formula; symmetry; system; functional; remark; lowest principal value of the defect elastic dipole, q = -1, Fermi energy at the valence-band maximum (expansion positive) [eV]; P2 (principal elastic dipole components ordered P1 ≤ P2 ≤ P3, positive = expansive), q = -1, EF = E_VBM [eV]; highest principal component of the elastic dipole tensor, P_max (charge state -1, Fermi level at the valence band maximum, positive for expansion of the host) [eV]
zinc-blende AlAs; F-43m; Fe on Al's site, in its lowest form at each charge; DD-r2SCAN; not checked against measurements; 0.7; 0.7; 1.5